Simulation summary

Within mTASK, Cd5MgS3Te3 (Cm) is found to have a hole conductivity effective mass (directional harmonic mean) of 0.501 m₀. C20H19NO4 (P-1) (-3.6% biaxial strain in the (010) plane, other dimensions held) was studied in HSE06+D3(BJ) (remark: doubtful), where its hole conductivity effective mass (directional harmonic mean) equals 3.242 m₀. Within r2SCAN, CuAl3As2Te2 (P-4m2, No. 115) (remark: doubtful) is found to have a hole conductivity effective mass (directional harmonic mean) of 0.350 m₀. ordered Be2MgSe0.5Te2.5 (Cm, No. 8) (external pressure of 2 GPa) was studied in BEEF-vdW (remark: doubtful), where its hole conductivity effective mass (directional harmonic mean) equals 0.397 m₀. Within AK13, Bi2WO6 (C2/m, No. 12) (uniaxial strain ∥ [010]: -3%) is found to have a hole conductivity effective mass (directional harmonic mean) of 2.464 m₀. LiReO4 (I41cd) was studied in HSE06 (remark: doubtful), where its hole conductivity effective mass (directional harmonic mean) equals 7.170 m₀. Within rVV10, C16H4F6P2Se2 (P-1, No. 2) is found to have a hole conductivity effective mass (directional harmonic mean) of 2.326 m₀, a VRH shear modulus G of 7.50 GPa, a VRH-averaged elastic modulus E of 19.51 GPa and a polycrystalline Poisson's ratio ν (Hill average) of 0.300. A two-dimensional structure of ordered W0.5Mo0.5S1.5Te0.5 was studied in GLLB-SC (remark: doubtful), where its hole conductivity effective mass (directional harmonic mean) equals 3.019 m₀. anatase TiO2 (I4_1/amd, No. 141) (+0.75% [001]/[110] shear strain) was studied in vdW-DF-cx (remark: doubtful), where its hole conductivity effective mass (directional harmonic mean) equals 1.406 m₀. Experimentally, unstrained TiO2 (anatase, I41/amd) has a hole mass of 0.8 m_e. SrGeTe2 (P4/mmm, No. 123) was studied in LDA (remark: doubtful), where its hole conductivity effective mass (directional harmonic mean) equals 0.400 m₀. Within LDA+U, BaAl2Sn2O8 (P-3, No. 147) (remark: doubtful) is found to have a hole conductivity effective mass (directional harmonic mean) of 7.067 m₀. InAlS2Se (Cmc2_1, No. 36) ((010) biaxial strain, ε = +1.5%) was studied in rev-vdW-DF2, where its hole conductivity effective mass (directional harmonic mean) equals 0.790 m₀, its ΔE vs. the undeformed cell equals 3.605 meV per atom and its mean in-plane normal stress in the tension-positive convention equals 1.664 GPa. Ga2F3 (C2/m, No. 12) (external pressure of 16 GPa) was studied in MS-PBEl, where its hole conductivity effective mass (directional harmonic mean) equals 1.129 m₀. Cu4CdHgCl8 (Amm2) (on the lattice of Cu4CdHgBr8) was studied in PBEsol (remark: doubtful: the gap is so narrow that the bands may be inverted), where its hole conductivity effective mass (directional harmonic mean) equals 0.785 m₀. Within r2SCAN+D3(BJ), C4H8N10O8 (P-1, No. 2) (external pressure of 1 GPa) (remark: doubtful) is found to have a hole conductivity effective mass (directional harmonic mean) of 5.090 m₀. Mg2Pb3S3Se2 (R-3m, No. 166) was studied in AM05, where its hole conductivity effective mass (directional harmonic mean) equals 0.239 m₀. CO2 (P4_2/mnm, No. 136) (external pressure of 1.5 GPa) was studied in HSE06+D3 (remark: doubtful: two programs disagree under rVV10), where its hole conductivity effective mass (directional harmonic mean) equals 2.655 m₀. C4H8N12O6 (P21/c) was studied in r2SCAN+D3(BJ), where its hole conductivity effective mass (directional harmonic mean) equals 2.730 m₀. Pb2GeBr6 (R-3m, No. 166) was studied in MGGAC (remark: doubtful), where its hole conductivity effective mass (directional harmonic mean) equals 1.994 m₀. cubic Hf3N4 (I-43d) was studied in GLLB-SC, where its hole conductivity effective mass (directional harmonic mean) equals 0.558 m₀. Within rSCAN, RbCuGe2 (P42/mmc) (remark: doubtful) is found to have a hole conductivity effective mass (directional harmonic mean) of 0.424 m₀. C14H8Se2 (P21/c) (on the lattice of C14H8S2) was studied in mBEEF, where its hole conductivity effective mass (directional harmonic mean) equals 4.003 m₀. LuAlH6 (R-3m, No. 166) (external pressure of 8 GPa) was studied in LDA (remark: doubtful), where its hole conductivity effective mass (directional harmonic mean) equals 0.347 m₀. Within rev-vdW-DF2, Sr3Bi2Se6 (R-3m) (+2.4% uniaxial strain along [1-100]) is found to have a hole conductivity effective mass (directional harmonic mean) of 0.570 m₀, a ΔE vs. the undeformed cell of 2.976 meV per atom and a uniaxial stress (tension positive) of 1.370 GPa. Within LDA, zinc-blende GaN (F-43m) (+0.8% uniaxial strain along [110]) is found to have a hole conductivity effective mass (directional harmonic mean) of 0.367 m₀, a ΔE vs. the undeformed cell of 0.555 meV per atom and a uniaxial stress (tension positive) of 2.218 GPa. In the lab, unstrained GaN (zincblende, wurtzite) shows a hole mass of 0.6 m_e (300 K). Within HSE06, RbKTiCl6 (I-4, No. 82) (remark: doubtful) is found to have a hole conductivity effective mass (directional harmonic mean) of 1.737 m₀. Within r2SCAN+rVV10, AlAgMo2O8 (P-3m1, No. 164) (remark: doubtful) is found to have a hole conductivity effective mass (directional harmonic mean) of 6.040 m₀. Within PBEsol, HfTi7O16 (P1) (-1% uniaxial strain along [001]) is found to have a hole conductivity effective mass (directional harmonic mean) of 1.555 m₀, a ΔE vs. the undeformed cell of 0.602 meV per atom and a uniaxial stress (tension positive) of -1.584 GPa. Within r2SCAN, MgBe3Se4 (P-43m, No. 215) (+3% biaxial strain in (001), no Poisson relaxation) is found to have a hole conductivity effective mass (directional harmonic mean) of 0.507 m₀, a ΔE vs. the undeformed cell of 16.25 meV per atom and a mean in-plane normal stress in the tension-positive convention of 4.271 GPa. Within PBEsol, Mg4CdHgS6 (P1, No. 1) (remark: doubtful) is found to have a hole conductivity effective mass (directional harmonic mean) of 0.559 m₀. CdCN2 (I-42d, No. 122) was studied in PBEsol, where its hole conductivity effective mass (directional harmonic mean) equals 1.724 m₀, its VRH shear modulus G equals 11.94 GPa, its VRH-averaged elastic modulus E equals 33.25 GPa, its second-order elastic constant C11 equals 50.59 GPa and its second-order elastic constant C12 equals 37.65 GPa. NaBaTiBiO6 (F-43m, No. 216) ((001) biaxial strain, ε = -0.5%) was studied in SCAN+rVV10 (remark: doubtful), where its hole conductivity effective mass (directional harmonic mean) equals 1.313 m₀.